Formula	Symmetry	Method	Intrinsic a-axis conductivity normalised by the relaxation time τ at 900 K [×10¹⁸ per Ω m s]	Conductivity-to-relaxation-time ratio (undoped, b direction, 900 K) [×10¹⁸ per Ω m s]	Intrinsic σ/τ along c at 900 K [×10¹⁸ per Ω m s]
Sr2CaP2	Cmc21	r2SCAN + spin-orbit coupling	0.00024	6e-05	8.5e-05